Simulation summary

At the MACE-MPA-0 (machine-learned potential) level, Sc6TeO12 [R-3] shows a highest Γ-point phonon frequency of the simulation cell of 690.7 1/cm.
At the MACE-MPA-0 (machine-learned potential) level, FeMgNNi₂ [P4/mmm] shows a highest Γ-point phonon frequency of the simulation cell of 586.2 1/cm.
According to r2SCAN, Al₂BeSe₄ [I4̄] has a highest Γ-point phonon frequency of the simulation cell of 495.4 1/cm.
According to LDA, Mg₃N₂Sb₂Sr₃ [Fmmm] has a highest Γ-point phonon frequency of the simulation cell of 429.9 1/cm.